{"formula": "orthorhombic calcium chloride(010) slab", "sg": "Pnnm", "case": "6.5 Å thick layer", "xc": "HSE06@PBE", "calculated electronic band gap [eV]": 6.69, "experiment": "bulk CaCl2 (Pnnm): band gap = 10.5 eV (single crystal, XPS and quantum yield)"}